{"formula": "(101) face of alpha-cristobalite SiO2 carrying 4.9 hydroxyls per square nanometre as single silanols", "case": "surface O atom (bonded to Si, and to Hf of the adsorbate; 0.3 Å below the adsorbate-free surface's top heavy atom) beside the adsorbed product of the step O-HfCl3* + tBuOH → O-HfCl2(OtBu)* + HCl (earlier: HfCl4 binds at O-H and loses Cl as HCl), coverage 0.61 per nm²", "xc": "PBEsol ΔSCF on r2SCAN+rVV10 geometries", "remark": "its lab check passed, but had no case like this; the product may have lower forms", "core-level O 1s binding energy (from the vacuum level of the adsorbate-free surface, calibrated to one measured line) [eV]": 537.13, "core-level O 1s binding-energy shift (relative to the substrate's own line) [eV]": -0.81}